[DFT (r2SCAN)] BeGaNS [R3m]: net magnetic moment μ = 0.0 Bohr magnetons per atom
[hybrid DFT (HSE06)] Rb₂Zn₅Sb₄ [Cmcm]: net magnetic moment μ = 0.0 Bohr magnetons per atom